{"formula": "Pb3SnTe4", "sg": "R-3m, No. 166", "xc": "HSE06+D3", "calculated minimum vertical gap between the valence and conduction bands [eV]": 0.76, "calculated band gap including spin-orbit coupling [eV]": 0.00, "crystallographic density Dx [g/cm³]": 8.09, "energy above the convex hull of competing phases [meV atom⁻¹]": 6}